compound & symmetry & system & method & result \\
\hline
WSi₂N₄ & P6̄m2 & - & DFT-r2SCAN & net spin moment 0.00 μ_B/atom \\
NbTaSb & P4/nmm & - & DFT-r2SCAN & volumetric mass density 10.27 g/cm^3; decomposition energy (negative if stable) 104 meV/atom; cohesive energy 5.82 eV/atom; electronic density of states at the Fermi level N(EF) 0.51 per eV per atom \\
TiSi2N4 & R-3 & (11-20) surface & DFT-r2SCAN & surface energy per unit area 1.91 J/m² \\
BiY₃O₆ & Ia3̄ & - & DFT-r2SCAN & volumetric mass density 6.14 g/cm^3; decomposition energy (negative if stable) 40 meV/atom; cohesive energy 6.36 eV/atom \\
YBiSc2S6 & R3 & - & DFT-HSE06 & computed VBM–CBM gap 2.55 eV \\
Bi₂Ge₂O₇ & Fd3̄m & - & DFT-r2SCAN & volumetric mass density 8.55 g/cm^3; decomposition energy (negative if stable) 99 meV/atom; cohesive energy 4.46 eV/atom \\
Ni₂GeSb & Pmma & - & DFT-r2SCAN & ΔEf -0.23 eV/atom \\
MgSc6C2O6 & Fm-3m & - & DFT-r2SCAN & volumetric mass density 3.90 g/cm^3; cohesive energy 6.67 eV/atom \\